DFT results

triclinic N2H8SnP4O13 [P-1]; r2SCAN+rVV10; nearest neighbours (N–H): 1.02 Å; nearest neighbours (P–O): 1.46 Å; nearest neighbours (Sn–O): 2.02 Å
triclinic SiO2 [P-1]; r²SCAN; nearest neighbours (Si–O): 1.60 Å